crystal & symmetry & method & effective electron mass at 2° to the [10−1] direction [m_e] & m$_{e}$*[010] [m_e] & effective mass of conduction electrons along a direction inclined 21° to the reciprocal lattice vector a* [m_e] \\
\hline
Ge2P2S6 & Pc & r²SCAN+rVV10 & 0.46 & 1.3 & 1.5 \\